First-principles data

At the r2SCAN+rVV10 level, the band of the antisymmetric deformation of SiH3 bonded to Ge (2 modes per cell) at the reacting site after the step SiH4(g) → SiH3* + H* (at the two atoms of one dimer (bare Ge and bare Ge)) on H/Si(001)-(2×1) (fully covered apart from the reacting sites) (2.4 nm² cell) (remark: not checked against measurements; this method's intensities are noisy on Si and Ge, and weak ones by twofold or more; the product may have lower forms) shows an infrared intensity (per cell, field normal to the surface) of 2.8 km/mol.
At the rev-vdW-DF2 level, the band of the bend of NH bonded to two Si (the lower in wavenumber of 2 such; one mode per cell) at the reacting site before the step N-H* + Hf(NMe2)4 → N-Hf(NMe2)3* + HNMe2 on β-Si3N4(0001) with 6.0 NH2 and 6.0 NH per nm² (1.5 nm² cell) (remark: not checked against measurements) shows an infrared intensity (per cell, field normal to the surface) of 1.8 km/mol.
According to PBEsol, the band of the Si-O stretch of OH bonded to Si (mixed with the motion of the slab's own bonds; one mode per cell) at the reacting site after the step O-Hf(C5H5)(NMe2)2* → O-HfH(C5H5)(NMe2)* + MeN=CH2 (earlier: HfCp(NMe2)3 binds at O-H and loses NMe2 as HNMe2) on α-cristobalite SiO2(101) with 4.9 single silanols per nm² (1.6 nm² cell) (remark: not checked against measurements; the product may have lower forms; rough, from few k-points) has an infrared intensity (per cell, summed over both in-plane directions) of 32 km/mol.
According to PBEsol, the band of the twist of SiH2 bonded to two Ge (2 modes per cell) at the reacting site before the step H* + H* → H2(g) (with both atoms from the first of two neighbouring top atoms that aren't dimerised (SiH-H and SiH-H); each site atom also has an outer H) on H-covered Ge(001)-2×1, with its top layer of Si (2.6 nm² cell) (remark: not checked against measurements) has an infrared intensity (per cell, field normal to the surface) of 0.0 km/mol.
At the rev-vdW-DF2 level, the band of the torsion of OH bonded to Ga (mixed with the skeletal bend at NH bonded to three Ga; 6 modes per cell) on (OH + H)/GaN(101̄0) at full coverage (one OH atop each surface Ga, one H atop each surface N) (1.0 nm² cell) (remark: not checked against measurements; less sure, as it couples to atoms that were held) shows an infrared intensity (per cell, field normal to the surface) of 50 km/mol.
According to PBEsol, the band of the N-H stretch of weakly hydrogen-bonded NH bonded to three Al (one mode per cell) at the reacting site before the step N-H* + MoO2Cl2 → N-MoO2Cl* + HCl on (NH₂ + H)/AlN(101̄0) at full coverage (one NH₂ atop each surface Al, one H atop each surface N) (0.9 nm² cell) (remark: not checked against measurements) has an infrared intensity (per cell, field normal to the surface) of 23 km/mol.
According to r2SCAN+rVV10, the band of the symmetric C-H stretch of CH3 bonded to N (4 modes per cell) at the reacting site after the step Hf(NMe2)4 → Hf(NMe2)3* + NMe2* on pristine Ru(0001) slab (1.0 nm² cell) (remark: not checked against measurements; the product may have lower forms) has an infrared intensity (per cell, field normal to the surface) of 32 km/mol.
At the PBEsol level, the band of the bend of OH bonded to two Al (the highest in wavenumber of 3 such; 5 modes per cell) at the reacting site before the step O-H* + MoF6 → O-MoF5* + HF on surface-hydroxylated α-Al₂O₃(0001) with bridge-bonded OH at an areal density of 15.3 nm⁻² (1.4 nm² cell) (remark: not checked against measurements; rough, from few k-points) shows an infrared intensity (per cell, summed over both in-plane directions) of 480 km/mol.
According to rev-vdW-DF2, the band of the Hf-Cl stretch of Cl bonded to Hf (2 modes per cell) at the reacting site after the step O-H* + HfCl4 → O-HfCl3* + HCl on hydroxylated monoclinic HfO2(001), with 7.6 bridging OH per nm² (1.1 nm² cell) (remark: not checked against measurements; the product may have lower forms) has an infrared intensity (per cell, field normal to the surface) of 22 km/mol.
According to r2SCAN+rVV10, the band of the O-H stretch of OH bonded to three Zn (one mode per cell) at the reacting site after the step O-H* + SiMe3(NMe2) → O-SiMe3* + HNMe2 on ZnO(0001) (wurtzite, hydroxylated, bridging OH 5.6/nm²) (1.1 nm² cell) (remark: not checked against measurements; the slab has an unscreened polarization field; the product may have lower forms) has an infrared intensity (per cell, field normal to the surface) of 13 km/mol.